| Crystal | Space group | System | Functional | Result |
|---|---|---|---|---|
| tetragonal Ag₂BaO₄ | I4₁/a | (001) surface | r2SCAN | surface energy 1.09 J/m² |
| ThNTe | P4/nmm | - | r2SCAN | volume 22.7 Å³ per atom |
| tetragonal IrBaGe₃ | I4mm | - | r2SCAN | volume 21.3 Å³ per atom |
| Ba4Al6O13 | I-43m | - | PBEsol | density 3.81 g/cm³; energy above competing phases 27 meV/atom |